Relaxed structures from a DFT study of S on As's site at the As core of the 90° Shockley partial in AlAs (F-43m)

They can include metastable forms and reference structures, such as a clean host or a free molecule. Learned potentials proposed many of the starting structures, and made any amorphous part.

The defect in the dipole's cell (Al288As287S, charge -1), relaxed in r2SCAN:
576
Lattice="19.6482 -19.728 0.0167 22.0094 19.728 -0.0284 0 0 16.0645" pbc="T T T"
As 20.435 -16.857 0.026
Al 22.732 -16.03 0.024
As 15.679 -13.565 0.025
As 22.629 -13.569 0.014
Al 18.003 -12.739 0.023
As 10.993 -10.273 0.03
As 17.977 -10.272 0.014
Al 20.299 -9.451 0.01
Al 13.326 -9.43 0.008
As 20.339 -6.987 0.006
Al 29.485 -6.288 0.024
Al 22.658 -6.159 0.001
Al 8.613 -6.128 0.024
Al 15.718 -6.146 0.003
As 8.519 -3.671 0.026
As 36.184 -3.732 0.045
Al 3.811 -2.866 0.021
Al 18.215 -2.865 0
As 38.167 -0.417 0.013
Al 1.105 0.414 0.03
Al 7.935 0.401 0.045
As 35.464 2.822 0.024
As 21.204 2.878 -0.008
Al 23.539 3.707 -0.01
Al 37.782 3.693 0.01
Al 16.692 3.766 -0.004
As 30.666 6.086 0.029
As 16.756 6.21 0.002
As 23.643 6.169 -0.004
Al 19.053 7.011 -0.003
Al 25.978 6.977 0.001
Al 32.997 6.959 0.018
As 26.005 9.445 0.002
As 19.066 9.464 0.004
Al 14.443 10.251 0.007
Al 21.369 10.287 -0.003
Al 28.334 10.27 0.014
As 14.408 12.717 0.047
As 21.32 12.746 -0.001
As 28.302 12.738 0.001
Al 16.699 13.544 0.015
Al 23.63 13.568 -0.005
As 23.507 16.025 -0.011
Al 18.824 16.862 -0.007
Al 31.777 -2.97 0.119
As 31.5 -0.622 0.081
As 3.442 -0.418 0.082
Al 35.788 0.344 0.117
Al 30.662 3.586 0.071
Al 13.98 0.618 0.251
Al 11.656 0.608 1.363
As 12.26 -3.577 1.864
Al 24.379 0.419 1.932
As 10.974 2.935 1.923
As 16.978 -16.847 2.036
Al 19.286 -16.019 2.034
As 19.176 -13.559 2.027
As 26.068 -13.53 1.994
Al 14.481 -12.763 2.034
Al 21.486 -12.739 2.021
As 14.479 -10.278 2.022
As 21.45 -10.279 2.015
As 28.337 -10.282 1.994
Al 23.755 -9.452 2.012
Al 30.653 -9.527 2.01
Al 9.832 -9.406 2.04
Al 16.814 -9.446 2.024
As 30.64 -7.098 2.009
As 16.857 -6.976 2.025
As 23.783 -6.995 2.008
As 9.843 -6.911 2.03
Al 19.194 -6.156 2.016
Al 26.091 -6.188 2.003
Al 12.193 -6.062 1.959
As 5.029 -3.673 2.036
As 19.333 -3.693 2.019
As 26.205 -3.731 1.987
Al 21.675 -2.857 2.001
Al 28.512 -2.919 1.987
Al 14.704 -2.815 1.988
As 28.86 -0.479 2
As 22.021 -0.408 1.988
Al 17.548 0.414 2.029
Al 39.328 0.423 1.999
As 4.23 2.867 2.011
As 17.772 2.876 2.003
As 24.706 2.872 1.988
Al 34.22 3.564 2.043
Al 20.076 3.709 2.003
Al 27.084 3.657 1.987
Al 6.492 3.75 1.971
Al 13.239 3.799 1.97
As 27.152 6.134 2.002
As 34.161 6.073 2.017
As 13.299 6.236 2
As 20.181 6.171 2.005
Al 29.502 6.939 2.039
Al 8.716 7.006 1.959
Al 15.601 7.009 2.004
Al 22.494 7 2.004
As 29.521 9.433 2.02
As 15.603 9.46 2.011
As 22.523 9.463 2.007
Al 17.902 10.272 2.008
Al 24.843 10.287 2.007
As 17.855 12.726 2.012
As 24.809 12.753 2.006
Al 20.148 13.561 2.004
Al 27.132 13.59 2.01
As 20.011 16.015 1.988
Al 22.307 16.85 1.99
As 22 19.304 1.998
Al 32.905 -6.23 2.089
As 32.875 -3.79 2.13
Al 7.356 -2.794 2.067
Al 35.1 -2.802 2.075
As 15.274 -0.42 2.063
As 34.565 -0.431 2.077
Al 4.648 0.42 2.066
As 31.812 2.723 2.106
As 7.028 -0.345 2.186
Al 31.292 0.282 2.285
As 11.797 -0.388 3.679
Al 11.202 -2.76 3.933
Al 27.693 0.397 3.908
Al 35.91 0.391 3.897
As 20.444 -16.853 4.041
Al 22.745 -16.028 4.039
As 15.693 -13.556 4.037
As 22.632 -13.57 4.029
Al 18.013 -12.733 4.033
Al 24.93 -12.746 4.018
As 10.994 -10.282 4.041
As 17.985 -10.271 4.027
As 24.885 -10.294 4.016
Al 20.305 -9.451 4.023
Al 27.188 -9.498 4.006
Al 13.317 -9.404 4.022
As 27.184 -7.06 4.008
As 20.344 -6.99 4.019
As 13.338 -6.911 4
Al 29.497 -6.337 4.013
Al 22.659 -6.16 4.014
Al 15.698 -6.121 4.03
Al 8.685 -6.011 4.04
As 29.5 -3.926 3.981
As 15.804 -3.653 4.038
As 22.793 -3.702 4.007
As 36.271 -3.739 4.026
As 8.713 -3.494 4.047
Al 3.787 -2.875 4.033
Al 25.115 -2.881 3.994
Al 18.188 -2.848 4.023
As 3.449 -0.422 4.029
As 25.387 -0.427 3.986
As 38.257 -0.414 4.018
Al 1.129 0.42 4.018
Al 14.094 0.393 4.037
Al 20.916 0.426 4.023
As 28.223 2.824 4.023
As 35.494 2.849 4.036
As 14.329 2.867 3.963
As 21.214 2.88 4.008
As 7.568 3.011 4.005
Al 16.624 3.697 4.001
Al 23.548 3.709 3.996
Al 37.804 3.709 4.014
Al 9.87 3.781 3.954
As 9.862 6.227 3.961
As 16.721 6.161 4.009
As 23.654 6.175 4.007
Al 32.998 6.949 4.022
Al 12.159 7.014 4.006
Al 19.026 6.982 4.009
Al 25.988 6.994 4.004
As 19.049 9.441 4.011
As 12.153 9.451 4.012
As 26.026 9.47 4.011
Al 14.456 10.24 4.026
Al 21.353 10.275 4.012
Al 28.36 10.312 4.018
As 14.434 12.68 4.045
As 21.309 12.735 4.011
As 28.361 12.802 4.012
Al 16.711 13.541 4.022
Al 23.617 13.559 4.011
As 23.488 16.017 4.002
Al 18.884 16.86 4.01
As 18.575 -0.404 4.079
Al 30.652 3.567 4.099
As 30.663 6.07 4.063
Al 31.715 -3.038 4.189
Al 8.049 0.61 4.279
As 31.265 -0.628 4.705
Al 10.37 0.601 5.388
As 28.942 -0.612 5.752
As 34.911 -0.456 5.949
As 10.985 2.935 5.94
As 19.175 -13.559 6.045
As 26.066 -13.527 6.041
Al 14.518 -12.722 6.041
Al 21.487 -12.741 6.039
As 21.449 -10.28 6.033
As 28.34 -10.279 6.014
As 14.495 -10.25 6.027
Al 23.755 -9.454 6.022
Al 30.649 -9.503 6.036
Al 9.832 -9.408 6.046
Al 16.828 -9.437 6.033
As 30.647 -7.066 6.038
As 16.87 -6.974 6.026
As 23.78 -7 6.022
As 9.841 -6.913 6.045
Al 19.204 -6.156 6.026
Al 26.09 -6.206 6.017
Al 12.189 -6.061 6.027
As 26.18 -3.755 6.011
As 5.002 -3.704 6.035
As 19.343 -3.698 6.02
As 12.249 -3.572 6.028
Al 28.494 -3.023 5.977
Al 21.684 -2.863 6.018
Al 35.147 -2.917 6.032
Al 7.318 -2.812 6.038
As 22.024 -0.414 6.026
Al 24.339 0.441 5.999
Al 39.378 0.434 6.01
As 4.22 2.873 6.038
As 17.745 2.877 6.016
As 24.685 2.889 6.013
Al 13.272 3.726 5.981
Al 20.064 3.701 6.011
Al 27.045 3.702 5.998
Al 34.305 3.688 6.048
Al 6.492 3.751 6.038
As 13.295 6.179 5.998
As 20.172 6.166 6.018
As 27.138 6.167 6.021
As 34.205 6.158 6.034
Al 8.719 7.003 5.98
Al 15.593 6.985 6.019
Al 22.488 6.992 6.013
Al 29.489 6.965 6.043
As 15.604 9.435 6.03
As 22.516 9.455 6.02
As 29.516 9.451 6.03
Al 17.904 10.254 6.021
Al 24.837 10.275 6.019
As 17.867 12.705 6.017
As 24.797 12.738 6.018
Al 20.157 13.556 6.023
Al 27.119 13.568 6.015
As 20.043 16.013 6.018
Al 22.332 16.855 6.021
As 22.061 19.316 6.023
As 16.977 -16.844 6.056
Al 19.29 -16.02 6.053
Al 32.945 -6.282 6.08
As 32.926 -3.849 6.138
Al 14.664 -2.791 6.065
As 6.753 -0.412 6.111
Al 4.479 0.41 6.078
Al 17.377 0.427 6.072
As 31.97 2.814 6.138
As 14.993 -0.344 6.186
Al 32.667 0.434 6.401
As 10.223 -0.406 7.688
Al 10.836 -2.786 7.942
As 25.554 -0.414 7.937
Al 27.942 0.416 7.86
Al 35.983 0.397 7.941
As 22.638 -13.56 8.048
Al 24.926 -12.701 8.035
As 17.982 -10.266 8.047
As 24.9 -10.251 8.032
Al 27.21 -9.457 8.02
Al 13.326 -9.428 8.039
Al 20.304 -9.446 8.041
As 13.367 -6.953 8.014
As 20.343 -6.983 8.039
As 27.231 -7.003 8.026
Al 22.664 -6.156 8.031
Al 29.541 -6.218 8.034
Al 15.717 -6.145 8.036
As 29.616 -3.756 8.029
As 36.282 -3.79 8.029
As 15.852 -3.688 8.029
As 22.805 -3.692 8.028
Al 18.212 -2.863 8.031
Al 25.133 -2.86 8.013
As 18.58 -0.419 8.026
As 38.291 -0.429 8.022
Al 20.898 0.43 8.015
As 7.631 2.875 8.019
As 21.199 2.883 8.024
As 28.252 2.857 7.984
As 14.409 3.017 8.016
Al 23.532 3.715 8.019
Al 37.809 3.711 8.042
Al 9.886 3.763 7.954
Al 16.69 3.769 8.029
As 9.857 6.207 7.982
As 16.753 6.215 8.033
As 23.638 6.176 8.028
Al 12.163 6.979 8.006
Al 19.051 7.013 8.029
Al 25.972 6.985 8.032
Al 32.997 6.967 8.04
As 12.157 9.418 8.012
As 19.062 9.466 8.035
As 26.001 9.451 8.033
Al 14.456 10.22 8.045
Al 21.367 10.286 8.032
Al 28.331 10.274 8.039
As 21.319 12.744 8.035
As 28.299 12.741 8.03
Al 16.721 13.494 8.027
Al 23.63 13.565 8.032
As 23.508 16.023 8.034
Al 18.89 16.836 8.029
As 20.443 -16.853 8.066
Al 22.74 -16.023 8.06
As 15.686 -13.553 8.056
Al 18.012 -12.731 8.053
As 10.992 -10.268 8.06
Al 8.61 -6.127 8.055
As 8.516 -3.67 8.058
Al 3.813 -2.869 8.061
As 3.461 -0.42 8.13
Al 1.134 0.42 8.088
Al 7.931 0.399 8.08
As 35.488 2.834 8.06
Al 30.654 3.622 8.088
As 30.66 6.109 8.055
As 14.433 12.664 8.077
Al 31.932 -3.02 8.209
Al 13.979 0.618 8.285
As 32.506 -0.621 8.687
Al 11.655 0.606 9.396
As 34.763 -0.606 9.825
As 12.26 -3.575 9.896
As 28.829 -0.471 9.918
As 26.068 -13.528 10.027
As 21.454 -10.275 10.047
As 28.336 -10.281 10.025
Al 30.65 -9.532 10.03
Al 23.761 -9.446 10.043
As 30.639 -7.1 10.03
As 23.792 -6.989 10.038
Al 19.194 -6.156 10.047
Al 26.101 -6.18 10.028
Al 12.193 -6.06 9.991
As 19.334 -3.692 10.048
As 26.216 -3.719 10.027
Al 35.158 -3.029 10.046
Al 21.675 -2.855 10.029
Al 28.528 -2.927 10.03
Al 14.704 -2.814 10.021
As 22.029 -0.405 10.015
Al 24.386 0.428 9.962
Al 39.331 0.433 10.046
As 4.232 2.868 10.048
As 10.974 2.933 9.956
As 17.771 2.88 10.037
As 24.702 2.879 10.016
Al 20.075 3.713 10.039
Al 27.074 3.67 10.022
Al 6.494 3.752 10.004
Al 13.239 3.795 10.003
As 27.148 6.144 10.033
As 34.153 6.077 10.044
As 13.299 6.232 10.034
As 20.179 6.175 10.04
Al 8.716 7.006 9.989
Al 15.604 7 10.045
Al 22.493 7 10.04
As 29.518 9.447 10.048
As 22.522 9.464 10.043
Al 17.906 10.262 10.049
Al 24.843 10.286 10.044
As 24.808 12.752 10.044
Al 20.154 13.553 10.046
Al 27.132 13.588 10.045
Al 22.313 16.849 10.043
As 21.999 19.304 10.047
As 16.985 -16.842 10.073
Al 19.296 -16.014 10.072
As 19.178 -13.556 10.06
Al 14.48 -12.764 10.064
Al 21.489 -12.735 10.054
As 14.477 -10.279 10.054
Al 9.832 -9.401 10.071
Al 16.813 -9.447 10.055
As 16.857 -6.976 10.056
As 9.843 -6.907 10.061
Al 32.929 -6.323 10.118
As 5.029 -3.675 10.076
Al 7.357 -2.795 10.104
As 15.274 -0.418 10.098
Al 4.652 0.421 10.114
Al 17.547 0.417 10.065
As 31.767 2.772 10.143
Al 34.202 3.574 10.06
Al 29.493 6.96 10.066
As 15.607 9.448 10.06
As 17.861 12.717 10.053
As 20.017 16.01 10.054
As 7.031 -0.346 10.226
As 32.912 -3.894 10.256
Al 31.081 0.387 10.375
As 11.798 -0.388 11.712
Al 27.737 0.388 11.924
As 24.885 -10.292 12.049
Al 27.188 -9.497 12.036
As 27.18 -7.057 12.039
As 20.342 -6.993 12.049
As 13.339 -6.91 12.031
Al 29.492 -6.344 12.03
Al 22.657 -6.16 12.042
As 29.516 -3.928 12.038
As 22.789 -3.7 12.035
Al 25.108 -2.873 12.025
Al 11.204 -2.76 11.966
As 25.415 -0.42 12.005
As 38.113 -0.421 11.99
Al 35.732 0.397 11.997
As 28.223 2.826 12.048
As 14.329 2.867 11.997
As 21.217 2.88 12.041
As 7.57 3.011 12.037
Al 16.626 3.695 12.037
Al 23.552 3.706 12.035
Al 37.793 3.692 12.043
Al 9.871 3.781 11.986
As 9.862 6.228 11.992
As 16.723 6.157 12.049
As 23.656 6.172 12.041
Al 12.159 7.012 12.036
Al 19.027 6.983 12.049
Al 25.991 6.989 12.045
As 12.15 9.451 12.039
As 26.028 9.465 12.046
As 28.363 12.801 12.047
As 20.446 -16.853 12.079
Al 22.747 -16.026 12.075
As 15.678 -13.57 12.068
As 22.632 -13.569 12.063
Al 18.004 -12.743 12.065
Al 24.93 -12.745 12.051
As 10.994 -10.276 12.072
As 17.98 -10.278 12.059
Al 20.301 -9.455 12.054
Al 13.318 -9.401 12.054
Al 15.699 -6.12 12.062
Al 8.686 -6.011 12.074
As 36.23 -3.763 12.114
As 15.805 -3.653 12.07
As 8.716 -3.495 12.08
Al 3.787 -2.875 12.074
Al 18.189 -2.847 12.054
As 3.437 -0.423 12.072
As 18.583 -0.404 12.11
Al 1.111 0.418 12.07
Al 14.094 0.393 12.072
Al 20.928 0.424 12.058
As 35.453 2.846 12.057
Al 30.627 3.63 12.138
As 30.651 6.113 12.094
Al 32.996 6.958 12.056
As 19.049 9.444 12.056
Al 14.457 10.219 12.078
Al 21.355 10.273 12.052
Al 28.36 10.312 12.055
As 14.438 12.669 12.108
As 21.308 12.734 12.055
Al 16.721 13.511 12.072
Al 23.618 13.559 12.05
As 23.488 16.017 12.05
Al 18.85 16.857 12.057
Al 31.723 -3.03 12.214
Al 8.053 0.612 12.314
As 31.236 -0.64 12.625
Al 10.374 0.603 13.422
As 28.911 -0.628 13.807
As 28.345 -10.271 14.046
Al 26.075 -6.213 14.048
As 26.152 -3.762 14.04
Al 28.462 -3.035 14.025
Al 21.683 -2.862 14.049
Al 24.374 0.429 14.044
Al 39.248 0.415 14.043
As 10.986 2.937 13.973
As 17.749 2.873 14.05
As 24.693 2.881 14.048
Al 13.272 3.729 14.014
Al 20.067 3.697 14.045
As 13.294 6.183 14.031
Al 8.723 7.008 14.011
Al 22.492 6.987 14.049
Al 27.122 13.566 14.049
As 21.971 19.317 14.043
As 16.955 -16.853 14.084
Al 19.275 -16.03 14.083
As 19.164 -13.568 14.077
As 26.069 -13.524 14.073
Al 14.516 -12.724 14.078
Al 21.477 -12.748 14.071
As 14.494 -10.251 14.059
As 21.44 -10.287 14.065
Al 23.746 -9.461 14.054
Al 30.658 -9.499 14.064
Al 9.833 -9.409 14.082
Al 16.827 -9.439 14.066
As 16.87 -6.976 14.057
As 23.767 -7.006 14.052
As 30.632 -7.048 14.07
As 9.843 -6.914 14.078
Al 32.923 -6.284 14.113
Al 19.204 -6.157 14.057
Al 12.191 -6.062 14.06
As 5.008 -3.706 14.069
As 19.343 -3.699 14.051
As 12.251 -3.573 14.06
Al 35.07 -2.917 14.1
Al 7.322 -2.812 14.071
Al 14.666 -2.792 14.097
As 34.79 -0.477 14.051
As 6.755 -0.412 14.143
As 22.047 -0.416 14.056
Al 4.482 0.412 14.109
Al 17.382 0.423 14.103
As 4.224 2.874 14.071
As 31.948 2.853 14.132
Al 27.057 3.678 14.052
Al 34.278 3.695 14.093
Al 6.496 3.754 14.07
As 27.144 6.15 14.058
As 20.176 6.162 14.052
As 34.203 6.163 14.065
Al 15.594 6.982 14.059
Al 29.488 6.967 14.094
As 15.606 9.434 14.078
As 22.52 9.451 14.054
As 29.516 9.452 14.069
Al 17.904 10.261 14.066
Al 24.841 10.272 14.054
As 17.859 12.718 14.081
As 24.801 12.735 14.052
Al 20.149 13.565 14.061
As 20.011 16.026 14.062
Al 22.307 16.862 14.055
S 32.873 -3.855 14.156
As 14.996 -0.345 14.219
Al 32.539 0.459 14.336
As 10.226 -0.406 15.72
As 13.368 -6.954 16.047
As 29.545 -3.87 16.042
Al 10.839 -2.787 15.975
As 25.572 -0.42 15.995
Al 20.907 0.424 16.043
Al 28.01 0.355 15.96
As 28.266 2.819 16.03
As 14.409 3.018 16.048
Al 9.888 3.767 15.987
As 9.858 6.212 16.015
Al 12.163 6.986 16.039
As 12.153 9.429 16.047
Al 24.917 -12.714 16.067
As 24.882 -10.27 16.064
Al 27.19 -9.487 16.055
As 27.184 -7.046 16.058
As 15.854 -3.689 16.062
As 22.795 -3.697 16.06
Al 25.119 -2.856 16.052
As 18.586 -0.422 16.056
As 7.634 2.877 16.05
